Computed values

| Crystal | Space group | System | Method | Remark | Substitution energy E_sub [eV] |
|---|---|---|---|---|---|
| MgPt5As | P4/mmm | Ag substituting for Mg, 1 in 4 | PET-OMAD-S (machine-learned potential) | - | 2.74 |
| LiTCB | P4̄3m | Ge substitutional on B, 1 out of 4 | AM05 | doubtful: it includes the strain energy of another functional's geometry | 4.78 |
| SrGaSi | I41md | Y substituting for Sr, 1 in 10 | rev-vdW-DF2 | doubtful: it includes the strain energy of another functional's geometry | -0.52 |
| Pt3S2Se2Te2 | P3m1 | P substituting for S (site 2 of 2), 1 in 8 | PET-MAD-S 1.6 (machine-learned potential) | doubtful: it includes the strain energy of another functional's geometry | 0.30 |
| strontium metasilicate | P1̄ | Lu substitutional on Sr (site 3 of 3), 1 out of 6 | r2SCAN | - | 1.73 |
| Bi1 Fe2 Pd9 | P4/mmm | Ag substitutional on Pd (site 4 of 4), 1 out of 18 | r2SCAN | - | 0.44 |
| BaMg8Al4 | I4/mmm | Cd substituting for Mg (10-fold site), 1 in 32 | PBEsol | - | -0.18 |
| bismuth orthoborate | P2₁/c | Se substitutional on O (site 1 of 3), 1 out of 24 | PBEsol+D3(BJ) | doubtful: it includes the strain energy of another functional's geometry | 4.57 |
| vanadium disilicide | P3₂12 | Bi substitutional on vanadium, 1 out of 9 | LDA | doubtful: it includes the strain energy of another functional's geometry | 7.29 |
| Sb4 Te3 | R3̄m | Ca substitutional on Sb (6-fold site), 1 out of 16 | r²SCAN+SOC | - | -3.33 |
| half-Heusler TiNiSb | - | Cu substitutional on Ni, 1 out of 8 | r2SCAN | - | 1.51 |
| CuAl2-type Ta₂Ni | I4/mcm | In substitutional on Ta, 1 out of 16 | r²SCAN+rVV10 | - | 0.77 |
| Ba2 Ga4 Pd3 Sn1 | C222 | La substitutional on Ba, 1 out of 6 | AM05 | doubtful: it includes the strain energy of another functional's geometry | -0.48 |
| θ-TaN | P-6m2 | Ti substituting for Ta, 1 in 18 | PBEsol | - | -0.59 |
| wurtz-stannite Ag₂CdSiS₄ | - | W substitutional on Cd, 1 out of 4 | r2SCAN | - | 4.06 |
| double perovskite MgLa₂GeO₆ | - | C substitutional on Ge, 1 out of 4 | r2SCAN | doubtful: two programs disagree under PBEsol | 4.62 |
| dimagnesium tricarbide | C2/m | Zn substitutional on Mg, 1 out of 24 | LDA | doubtful: it includes the strain energy of another functional's geometry | 1.64 |
| C1 Ge7 Si4 Sn4 | P1 | Sb substitutional on Si (site 4 of 4), 1 out of 8 | PET-OMat-S (machine-learned potential) | - | 0.57 |
| C6 Mo3 Si2 Ti1 | P3m1 | Zr substitutional on Ti, 1 out of 4 | PET-OMat-S (machine-learned potential) | - | 0.52 |
| Ca2 Li1 N1 Te1 | P4/mmm | Co substitutional on Li, 1 out of 6 | PET-OMat-S (machine-learned potential) | - | 1.33 |
| Fe1 Pd6 W1 | P4/mmm | Ni substitutional on Fe, 1 out of 4 | MACE-MPA-0 (machine-learned potential) | - | 0.01 |
| Cu4 Ni1 S7 Si2 | P1 | Ge substitutional on Si, 1 out of 4 | r2SCAN | doubtful: it includes the strain energy of another functional's geometry | 0.84 |
| ordered HgS₀.₁₂₅Te₀.₈₇₅ | Fmm2 | Ag substitutional on Hg (site 2 of 4), 1 out of 16 | vdW-DF | doubtful: it includes the strain energy of another functional's geometry | 0.78 |
| cubic aluminium phosphide | - | vanadium substitutional on Al, 1 out of 27 | HSE06 | doubtful: it includes the strain energy of another functional's geometry | 0.70 |
| 211 MAX phase Nb₂AlC | - | W substitutional on Al, 1 out of 8 | PBEsol | doubtful | 2.23 |
| Ba1 O6 Rh1 Sb1 | P312 | Os substitutional on Rh, 1 out of 6 | PET-OMat-S (machine-learned potential) | - | -1.84 |
| thallium monotelluride | C2/c | Cd substitutional on Tl, 1 out of 16 | HSE06 | - | -0.34 |
| Ag5 Pd2 | C2/m | Pb substitutional on Ag (site 1 of 3), 1 out of 20 | MS0 | doubtful: it includes the strain energy of another functional's geometry | -0.06 |
| Al4 Ba2 Ga3 Ge1 | P4̄m2 | Bi substitutional on Ge, 1 out of 4 | LDA | doubtful: it includes the strain energy of another functional's geometry | 0.73 |
| beta-indium(II) selenide | - | Sc substitutional on In, 1 out of 16 | r²SCAN+rVV10 | - | -1.40 |
| Bi1 Rh4 Sb3 Sr2 | C222 | Sn substitutional on Sb (5-fold site), 1 out of 9 | PBEsol | - | 0.27 |
| LaIrNi2 | R3m | Mn substituting for Ir, 1 in 8 | MACE-MPA-0 (machine-learned potential) | - | 1.07 |